We ran HSE06 on Y6As2Te3S (space group C2/m, #12) and found that its calculated band gap with SOC is 0.00 eV.
When Sn3AgSc2 (space group C2/c, #15) is calculated with r²SCAN, the calculated band gap with SOC is 0.00 eV.
When Sn3TeSe6 (space group P21/m, #11) is calculated with r2SCAN+rVV10, the calculated band gap with SOC is 0.00 eV.
When Bi2AgSr2 (space group C2/m, #12) is calculated with r2SCAN+rVV10, the calculated band gap with SOC is 0.00 eV.
We ran r²SCAN on Ga4Pt3RhBa2 (space group P-4m2, #115) and found that its calculated band gap with SOC is 0.00 eV.
We ran HSE06 on Zn7CaO8 (space group P3m1, #156) and found that its calculated band gap with SOC is 2.80 eV.
We ran HSE06 on SnTe3 (space group P4/nmm) and found that its calculated band gap with SOC is 0.00 eV.
We ran r²SCAN on Hg3NaF8 (space group Pm-3m, #221) and found that its calculated band gap with SOC is 0.00 eV.
We ran r2SCAN+rVV10 on La6YTe8 (space group Fm-3m) and found that its calculated band gap with SOC is 0.00 eV.
We ran r²SCAN on Sn2Sc6ON (space group Fm-3m, #225) and found that its calculated band gap with SOC is 0.00 eV.
We ran r²SCAN on MnWTa2 (space group Pmma, #51) and found that its calculated band gap with SOC is 0.00 eV.
We ran r²SCAN on Zn4Au5Cu (space group P4/mmm, #123) and found that its calculated band gap with SOC is 0.00 eV.